Task: estimate the PBEsol on r2SCAN+rVV10 geometries result for a short-circuited Pt(111)/Hf₀.₅Zr₀.₅O₂(111)/Pt(111) capacitor with the film in the ferroelectric Pca2_1 phase (6 cation planes thick, ordered alloy, fcc Pt strained to fit the film, abrupt single-domain model, polarization counted from cubic fluorite, with Al in place of all the outermost cations and 1/2 O removed for each outermost cation at its top interface, polarized toward the top interface) (remark: not checked against measurements; an electrode reconstructed; an electrode reconstructed in the reference capacitor).
Answer: ΔΦBn (top interface, vs. stoichiometric interface) 0.46 eV

Q: What does r2SCAN+rVV10 give for (001)-oriented polar orthorhombic ZrO₂ (space group Pca2_1) between short-circuited titanium-terminated TiN(111) electrodes (8 cation planes thick, rock-salt TiN strained to fit the film, abrupt single-domain model, polarization counted from cubic fluorite, with 1/2 N added for each outermost cation at its top interface, polarized away from the top interface) (remark: not checked against measurements; a band edge is near the Fermi level in r2SCAN+rVV10, so carriers may spill into the film; electrons in the film probably pin an interface's barrier; a band edge is near the Fermi level in r2SCAN+rVV10, so carriers may spill into the film in the reference capacitor; electrons in the film probably pin an interface's barrier in the reference capacitor)?
A: The ΔΦBn (top interface, vs. stoichiometric interface) is 0.09 eV.